DFT results

Within SevenNet-0 (machine-learned potential), Co5Pd3 (Amm2, orthorhombic) is found to have a Voigt–Reuss–Hill shear modulus of 43.16 GPa, a VRH Young's modulus of 118.9 GPa, a maximum zone-centre vibrational frequency of the computational cell of 233.8 cm-1, a ΔE_mix vs. P63/mmc Co and P63/mmc Pd of 74.15 meV/atom, a Poisson's ratio νH in the Hill approximation of 0.378 and a speed of sound (longitudinal, polycrystalline) of 4.714 km s⁻¹.

Mg2Cd4TeSe5 (P1, triclinic) was studied in PET-OMat-S (machine-learned potential), where its Voigt–Reuss–Hill shear modulus equals 15.13 GPa, its VRH Young's modulus equals 40.60 GPa, its maximum zone-centre vibrational frequency of the computational cell equals 274.6 cm-1, its MgCd2Te3–MgCd2Se3 mixing energy (Cc endmembers as reference) equals 10.81 meV/atom, its Poisson's ratio νH in the Hill approximation equals 0.342 and its speed of sound (longitudinal, polycrystalline) equals 3.654 km s⁻¹.